## Cs2WZn2As4 (P42/mcm)
r2SCAN+rVV10 results
bulk elastic modulus: 34 GPa